With TASK, we obtain for ZrGeO4 [P4/nbm] a mean electron mass of 1.22 m_e. Calculations on monoclinic B3GaN3P [Cm] with PBE+D3(BJ) yield a mean electron mass of 0.64 m_e. With DFT-PBE, we obtain for tetragonal AuCl6Cs2Na [I4/mmm] a mean electron mass of 1.83 m_e. Calculations on monoclinic Ge4Si7Sn3 [Cm] with DFT-PBE (remark: doubtful: the gap is so narrow that the bands may be inverted) yield a mean electron mass of 0.15 m_e. With DFT-r2SCAN, we obtain for trigonal F6GeK2 (under uniaxial strain of +1.5% in the [0001] direction, other dimensions fixed) a mean electron mass of 0.68 m_e. With revPBE+D3(BJ), we obtain for rhombohedral BiCsLi6O6 [R-3m] a mean electron mass of 0.45 m_e. With vdW-DF-C09, we obtain for monoclinic AlBrPRb [Cc] ((100) in-plane biaxial strain of +1.5%) (remark: doubtful) a mean electron mass of 0.28 m_e. Calculations on orthorhombic BIn2N3 [Cmc21] with DFT-PBEsol yield a mean electron mass of 0.17 m_e. With DFT-PBE, we obtain for monoclinic Hf2O8TiZr [Pm] (+4.5% biaxial strain parallel to (010), zero out-of-plane strain) (remark: doubtful) a mean electron mass of 5.94 m_e. With DFT-PBEsol, we obtain for tetragonal Ca2O6TiZr [P4/mmm] (under an applied pressure of 8 GPa) a mean electron mass of 0.55 m_e. Calculations on orthorhombic GeO6Si2 [C222] (under an applied pressure of 20 GPa) with DFT-r2SCAN yield a mean electron mass of 0.55 m_e. Calculations on monoclinic Li2ZrO3 [C2/c] (+0.5% biaxial strain in the (001) plane) with RPBE yield a mean electron mass of 0.78 m_e.